DFT results

Formula, Symmetry, System, Theory, Remark, Result
ScZrCu₄Ga₂, "P6̄m2, No. 187", -, r2SCAN+SOC, -, density of states within about 0.2 eV of the Fermi level 0.401 states/eV per atom
Sc₃Ru₂Ir, "P4/mmm, No. 123", lattice fixed to that of Sc₃Ru₂Ni, HSE, -, density of states within about 0.2 eV of the Fermi level 0.395 states/eV per atom
ZrHf₂W, "P4/mmm, No. 123", -, HSE, -, density of states within about 0.2 eV of the Fermi level 1.147 states/eV per atom; mean Fermi velocity 4.129 10⁵ m/s
HfNbSi, "Ima2, No. 46", -, GGA-PBEsol, -, "density of states within about 0.2 eV of the Fermi level 0.581 states/eV per atom; shear modulus (Hill average) 118.1 GPa; Young's modulus (Hill average) 288.9 GPa; Drude plasma energy (mean over directions) 3.794 eV; resistivity times mean free path, ρλ (mean over directions) 14.10 10⁻¹⁶ Ω m²; Poisson's ratio (Hill average) 0.223"
Ba2CaScSb2, P-4m2, -, optB88-vdW, -, density of states within about 0.2 eV of the Fermi level 1.510 states/eV per atom; shear modulus (Hill average) 13.00 GPa; Young's modulus (Hill average) 33.67 GPa; elastic constant C11 52.18 GPa; elastic constant C12 23.27 GPa; elastic constant C13 17.79 GPa
ScNbC₂, "R3̄m, No. 166", -, AM05, -, density of states within about 0.2 eV of the Fermi level 0.162 states/eV per atom; mean Fermi velocity 5.359 10⁵ m/s
Au₂CuZn₄, "R3̄m, No. 166", -, GGA-PBEsol, -, density of states within about 0.2 eV of the Fermi level 0.274 states/eV per atom
CdPd₂Cu, "Fm3̄m, No. 225", lattice fixed to that of ZnPd₂Cu, r²SCAN, -, density of states within about 0.2 eV of the Fermi level 0.186 states/eV per atom; mean Fermi velocity 9.641 10⁵ m/s
LaPtAsO, "P4/nmm, No. 129", -, HSE, -, density of states within about 0.2 eV of the Fermi level 0.282 states/eV per atom
ZnPd₂Cu, "Fm3̄m, No. 225", lattice fixed to that of MgPd₂Cu, GGA-PBEsol, -, density of states within about 0.2 eV of the Fermi level 0.184 states/eV per atom; mean Fermi velocity 9.138 10⁵ m/s
Y₃AgAl₅, "P6̄2m, No. 189", -, LDA (VWN), -, density of states within about 0.2 eV of the Fermi level 0.390 states/eV per atom
MgP3, R-3m, on the lattice of AlP3, optPBE-vdW, -, density of states within about 0.2 eV of the Fermi level 0.387 states/eV per atom
InSn, "P4/mmm, No. 123", -, WC, -, "density of states within about 0.2 eV of the Fermi level 0.575 states/eV per atom; Drude plasma energy (mean over directions) 9.526 eV; Drude plasma energy (in the basal plane) 9.946 eV; Drude plasma energy (along c) 8.625 eV; resistivity times mean free path, ρλ (mean over directions) 7.578 10⁻¹⁶ Ω m²; resistivity times mean free path, ρλ (in the basal plane) 7.063 10⁻¹⁶ Ω m²"
YZnP, P-6m2, -, LDA, -, density of states within about 0.2 eV of the Fermi level 0.120 states/eV per atom
AsTe₃, "Pmmm, No. 47", lattice fixed to that of SbTe₃, HSE, doubtful, density of states within about 0.2 eV of the Fermi level 0.474 states/eV per atom; mean Fermi velocity 14.24 10⁵ m/s
Y₄CNO₂, "I4/mmm, No. 139", lattice fixed to that of Sc₄CNO₂, r2SCAN+rVV10, -, density of states within about 0.2 eV of the Fermi level 0.163 states/eV per atom
AuLi₂Zn, "F4̄3m, No. 216", -, GGA-PBEsol, -, "density of states within about 0.2 eV of the Fermi level 0.324 states/eV per atom; mean Fermi velocity 9.339 10⁵ m/s; shear modulus (Hill average) 22.32 GPa; Young's modulus (Hill average) 60.19 GPa; Drude plasma energy (mean over directions) 7.514 eV; resistivity times mean free path, ρλ (mean over directions) 8.814 10⁻¹⁶ Ω m²"
TaV₅W₂, "I4/mmm, No. 139", -, HSE, -, density of states within about 0.2 eV of the Fermi level 1.042 states/eV per atom
NbCuNi6, Cmmm, -, LDA, -, density of states within about 0.2 eV of the Fermi level 1.055 states/eV per atom
FrNiH, Cmcm, on the lattice of FrPdH, r²SCAN, -, density of states within about 0.2 eV of the Fermi level 0.506 states/eV per atom
Ca2LaInN, P4/mmm, -, HISS, -, density of states within about 0.2 eV of the Fermi level 0.523 states/eV per atom
PdMn₈, "I4/mmm, No. 139", lattice fixed to that of PdNi₈, r2SCAN+rVV10, "doubtful: a missing or small moment may come from starting with too little spin, or none", density of states within about 0.2 eV of the Fermi level 1.170 states/eV per atom
ScAgCd₂, "Fm3̄m, No. 225", "+1.6% biaxial strain parallel to (111), zero out-of-plane strain", HSEsol, -, "density of states within about 0.2 eV of the Fermi level 0.389 states/eV per atom; mean Fermi velocity 6.695 10⁵ m/s; energy relative to the unstrained cell 6.132 meV/atom; mean in-plane stress, positive in tension 3.072 GPa"
NiPt₃, "Pmmm, No. 47", -, r²SCAN, -, density of states within about 0.2 eV of the Fermi level 1.132 states/eV per atom; mean Fermi velocity 3.463 10⁵ m/s; spin polarisation near the Fermi level -44.44 %; largest spin moment on one atom 1.012 μB